Simulation summary

* B20 CoSi [P213]: r²SCAN heat of formation -0.47 eV atom⁻¹ [observed: formation enthalpy = -24 kcal/mol (FeSi type)]
* YCu4Si3 [P4/mmm, no. 123]: r²SCAN mean atomic volume 14.9 Å^3/atom